Calculated properties

## Zn2CdMgS4 in I-4
r²SCAN results
elastic shear modulus: 26 GPa
Young's modulus: 68 GPa

## strontium metagermanate (SrGeO3) in P21/c
r²SCAN results
elastic shear modulus: 32 GPa
Young's modulus: 83 GPa

## bismuth iron molybdate (Bi3FeMo2O12) in C2/c
r²SCAN+U results
elastic shear modulus: 38 GPa
Young's modulus: 99 GPa

## Hg2TeO5 in Pna21
r²SCAN+rVV10 results
elastic shear modulus: 38 GPa
Young's modulus: 101 GPa

## Ga2Pd2Ca3 in Pbcm
GGA-PBEsol results
elastic shear modulus: 27 GPa
Young's modulus: 70 GPa

## MnMg3S4 in P-43m
r²SCAN results
elastic shear modulus: 20 GPa
Young's modulus: 55 GPa

## Al2Zn4O7 in P63/mmc
r²SCAN results
elastic shear modulus: 54 GPa
Young's modulus: 147 GPa

## Ge2SiAs3 in P-3m1
r²SCAN+rVV10 results
elastic shear modulus: 58 GPa
Young's modulus: 144 GPa

## CsLa2AgS4 in Cmcm
r²SCAN+rVV10 results
elastic shear modulus: 24 GPa
Young's modulus: 63 GPa

## Tc2ZrPa in Fm-3m
r²SCAN results
elastic shear modulus: 40 GPa
Young's modulus: 111 GPa

## Na2RbAsO4 in I-42m
r²SCAN results
elastic shear modulus: 24 GPa
Young's modulus: 61 GPa

## SnAg2Rb2Te4 in Ibam
r²SCAN+rVV10 results
elastic shear modulus: 8 GPa
Young's modulus: 20 GPa

## TaSb3O8 in P-1
r²SCAN results
elastic shear modulus: 70 GPa
Young's modulus: 165 GPa

## Eu2AsI in R-3m
r²SCAN results
elastic shear modulus: 22 GPa
Young's modulus: 52 GPa

## SnFeMn in P-3m1
r²SCAN results
elastic shear modulus: 41 GPa
Young's modulus: 109 GPa

## ScZrAs2 in R-3m
r²SCAN results
elastic shear modulus: 66 GPa
Young's modulus: 165 GPa

## BaSF in C2/m
r²SCAN+rVV10 results
elastic shear modulus: 25 GPa
Young's modulus: 64 GPa

## Ga3Co2Y in P6/mmm
r²SCAN results
elastic shear modulus: 65 GPa
Young's modulus: 166 GPa

## Ir3Pu4Li in I4/mcm
r²SCAN results
elastic shear modulus: 25 GPa
Young's modulus: 69 GPa

## RhNi3Si4 in Pm
r²SCAN results
elastic shear modulus: 85 GPa
Young's modulus: 221 GPa

## W4BaO12 in Im-3m
r²SCAN results
elastic shear modulus: 142 GPa
Young's modulus: 356 GPa

## HfMn2Ga5 in I4/mmm
r²SCAN results
elastic shear modulus: 68 GPa
Young's modulus: 167 GPa

## Ga2Mn6C in Fm-3m
r²SCAN results
elastic shear modulus: 66 GPa
Young's modulus: 164 GPa

## Sn2Bi2Te5 in P-3m1
r²SCAN results
elastic shear modulus: 16 GPa
Young's modulus: 40 GPa

## Ta2Cr2C3 in C2/m
r²SCAN results
elastic shear modulus: 156 GPa
Young's modulus: 379 GPa

## kilchoanite (tricalcium disilicate)
r²SCAN results
elastic shear modulus: 49 GPa
Young's modulus: 124 GPa

## Ga2AgNaO4 in P21
r²SCAN results
elastic shear modulus: 31 GPa
Young's modulus: 84 GPa

## ErRh2CuB in P4/mmm
r²SCAN results
elastic shear modulus: 41.9 GPa
Young's modulus: 117 GPa

## niobium monoarsenide (NbAs) in Pnma
r²SCAN results
elastic shear modulus: 78 GPa
Young's modulus: 198 GPa

## GaFeMn4 in C2/m
r²SCAN results
elastic shear modulus: 72 GPa
Young's modulus: 173 GPa

## AlHgSbTe in R3m
r²SCAN+rVV10 results
elastic shear modulus: 22 GPa
Young's modulus: 57 GPa

## Ta2S in Pbcm
r²SCAN results
elastic shear modulus: 79 GPa
Young's modulus: 202 GPa